DFT results

| formula | space group | system | method | remark | result |
|---|---|---|---|---|---|
| tetragonal Ba$_3$Sc$_2$O$_5$F$_2$ | I4/mmm, no. 139 | electrons in the conduction band | HSE06+SOC | - | S (300 K, doping 1e+18 cm⁻³) -472 uV/K; S (300 K, doping 1e+19 cm⁻³) -280 uV/K; S (300 K, doping 1e+20 cm⁻³) -109 uV/K; S (300 K, doping 1e+21 cm⁻³) -68 uV/K |
| cubic CsLiMoO$_4$ | F-43m, no. 216 | electrons in the conduction band | HSE06+SOC | - | S (300 K, doping 1e+18 cm⁻³) -702 uV/K; S (300 K, doping 1e+19 cm⁻³) -503 uV/K; S (300 K, doping 1e+20 cm⁻³) -307 uV/K; S (300 K, doping 1e+21 cm⁻³) -131 uV/K |
| orthorhombic AgInTe$_2$ | Pna2$_1$, no. 33 | free holes | HSE06+SOC | - | S (300 K, doping 1e+21 cm⁻³) 26 uV/K |
| Sr2ZnZrS5 | Cmc21 | holes | HSE06+SOC | - | S (300 K, doping 1e+21 cm⁻³) 48 uV/K |
| tetragonal AgCuHgSiS$_4$ | I-4, no. 82 | free holes | HSE06+SOC | - | S (300 K, doping 1e+18 cm⁻³) 635 uV/K; S (300 K, doping 1e+19 cm⁻³) 439 uV/K; S (300 K, doping 1e+20 cm⁻³) 262 uV/K; S (300 K, doping 1e+21 cm⁻³) 121 uV/K |
| Ag4TeO5 | I4/m | holes | HSE06+SOC | - | S (300 K, doping 1e+18 cm⁻³) 744 uV/K; S (300 K, doping 1e+19 cm⁻³) 547 uV/K; S (300 K, doping 1e+20 cm⁻³) 355 uV/K; S (300 K, doping 1e+21 cm⁻³) 183 uV/K |
| Bi2O2(TeO3) | Aem2 | electrons | HSE06+SOC | - | S (300 K, doping 1e+21 cm⁻³) -6 uV/K |
| monoclinic CsAlF$_4$·2H$_2$O | C2/c, no. 15 | free holes | HSE06+SOC | The holes are so heavy that they may hop rather than move in bands, which the calculation assumes | S (300 K, doping 1e+18 cm⁻³) 764 uV/K; S (300 K, doping 1e+19 cm⁻³) 566 uV/K; S (300 K, doping 1e+20 cm⁻³) 368 uV/K; S (300 K, doping 1e+21 cm⁻³) 174 uV/K |
| Rb2LiAlBi2 | Ibam | holes | r2SCAN+SOC | The undoped crystal's own electrons and holes change the coefficient by 10 μV/K or more up to 10¹⁸ per cm³ at 600 K and up to 10¹⁹ at 900 K, and the second set's often at heavier doping and lower temperature too. Those values hang on the gap, and on giving electrons and holes the same relaxation time. r2SCAN usually makes a gap too narrow. HSE06 gives these bands a gap of 0.55 eV | S (300 K, doping 1e+21 cm⁻³) 29 uV/K |
| orthorhombic AuInSnSe$_3$ | Cmcm, no. 63 | electrons in the conduction band | HSE06+SOC | - | S (300 K, doping 1e+21 cm⁻³) -34 uV/K |
| trigonal Bi$_2$Mg$_4$O$_9$ | P-3c1, no. 165 | free holes | r2SCAN+SOC | - | S (300 K, doping 1e+21 cm⁻³) 195 uV/K |
| monoclinic Ca$_4$SiN$_4$ | P2$_1$/c, no. 14 | free holes | HSE06+SOC | - | S (300 K, doping 1e+21 cm⁻³) 110 uV/K |
| trigonal CaSb$_4$Te$_7$ | P-3m1, no. 164 | free holes | HSE06+SOC | - | S (300 K, doping 1e+21 cm⁻³) 8 uV/K |
| tetragonal Ca$_2$Sc$_2$Si$_2$O | I4/mmm, no. 139 | electrons in the conduction band | HSE06+SOC | - | S (300 K, doping 1e+18 cm⁻³) -19 uV/K; S (300 K, doping 1e+19 cm⁻³) -22 uV/K; S (300 K, doping 1e+20 cm⁻³) -39 uV/K; S (300 K, doping 1e+21 cm⁻³) -19 uV/K |
| cubic PrPt$_2$ | Fd-3m, no. 227 | electrons in the conduction band | HSE | - | S (300 K, doping 1e+18 cm⁻³) 6 uV/K; S (300 K, doping 1e+19 cm⁻³) 6 uV/K; S (300 K, doping 1e+20 cm⁻³) 6 uV/K; S (300 K, doping 1e+21 cm⁻³) 4 uV/K |
| Sr5Nb4O15 | P-3c1 | electrons | HSE06+SOC | - | S (300 K, doping 1e+18 cm⁻³) -564 uV/K; S (300 K, doping 1e+19 cm⁻³) -368 uV/K; S (300 K, doping 1e+20 cm⁻³) -198 uV/K; S (300 K, doping 1e+21 cm⁻³) -133 uV/K |
| Na3InCl6 | P-31c | holes | HSE06+SOC | The holes are so heavy that they may hop rather than move in bands, which the calculation assumes | S (300 K, doping 1e+18 cm⁻³) 807 uV/K; S (300 K, doping 1e+19 cm⁻³) 608 uV/K; S (300 K, doping 1e+20 cm⁻³) 410 uV/K; S (300 K, doping 1e+21 cm⁻³) 213 uV/K |
| MgZn4Se5 | P3m1 | electrons | r2SCAN+SOC | - | S (300 K, doping 1e+18 cm⁻³) -247 uV/K; S (300 K, doping 1e+19 cm⁻³) -86 uV/K; S (300 K, doping 1e+20 cm⁻³) -25 uV/K |
| triclinic SrY$_2$Si$_3$O$_{10}$ | P-1, no. 2 | electrons in the conduction band | r2SCAN+SOC | - | S (300 K, doping 1e+21 cm⁻³) 8 uV/K |
| elpasolite K2NaScF6 | Fm-3m | electrons | HSE06+SOC | - | S (300 K, doping 1e+18 cm⁻³) -416 uV/K; S (300 K, doping 1e+19 cm⁻³) -224 uV/K; S (300 K, doping 1e+20 cm⁻³) -79 uV/K; S (300 K, doping 1e+21 cm⁻³) -3 uV/K |
| monoclinic Y$_4$C$_7$ | P2$_1$/c, no. 14 | free holes | r2SCAN+SOC | The undoped crystal's own electrons and holes change the coefficient by 10 μV/K or more up to 10¹⁹ per cm³ at 300 K, up to 10²⁰ at 600 K and up to 10²⁰ at 900 K, and the second set's often at heavier doping and lower temperature too. Those values, of which some even have their sign reversed, hang on the gap, and on giving electrons and holes the same relaxation time. r2SCAN usually makes a gap too narrow. HSE06 gives these bands a gap of 0.33 eV | S (300 K, doping 1e+21 cm⁻³) 42 uV/K |
| BaGaAlS4 | P4/nbm | holes | HSE06+SOC | - | S (300 K, doping 1e+18 cm⁻³) 566 uV/K; S (300 K, doping 1e+19 cm⁻³) 373 uV/K; S (300 K, doping 1e+20 cm⁻³) 205 uV/K; S (300 K, doping 1e+21 cm⁻³) 69 uV/K |
| triclinic CsSb$_2$S$_4$ | P-1, no. 2 | electrons in the conduction band | r2SCAN+SOC | - | S (300 K, doping 1e+21 cm⁻³) -19 uV/K |
| monoclinic FePS | P2$_1$/c, no. 14 | electrons in the conduction band | HSE06+SOC | - | S (300 K, doping 1e+18 cm⁻³) -607 uV/K; S (300 K, doping 1e+19 cm⁻³) -409 uV/K; S (300 K, doping 1e+20 cm⁻³) -218 uV/K; S (300 K, doping 1e+21 cm⁻³) -73 uV/K |